When a C vacancy with added 3 H near the interface of nitrided SiO2 on the polar faces of 4H-SiC (4H-SiC (0001) Si-face/SiO2 after nitridation, interface 1, 3.8 Å into the 4H-SiC) is calculated with r²SCAN (remark: one site in one model; not checked against measurements), the binding energy (positive if bound) relative to 3 separate atoms of interstitial H 4.9 Å into the 4H-SiC (Fermi level at the VBM of 4H-SiC) is 2.61 eV, the binding energy (positive if bound) relative to 3 separate atoms of interstitial H 4.9 Å into the 4H-SiC (Fermi level at mid-gap of 4H-SiC) is 7.54 eV and the binding energy (positive if bound) relative to 3 separate atoms of interstitial H 4.9 Å into the 4H-SiC (Fermi level at the CBM of 4H-SiC) is 3.25 eV.